DFT results

With PBEsol on HSE06 geometries, we obtain for F_O in rutile titanium dioxide (space group P42/mnm) (charge 0, spin 1/2, about Cs symmetry, nucleus: Ti with 6 O at 1.92 to 2.00 Å, 3.5 Å from the atom with the most spin) (remark: not checked against measurements) a C_Q(⁴⁷Ti) of -11.0 MHz.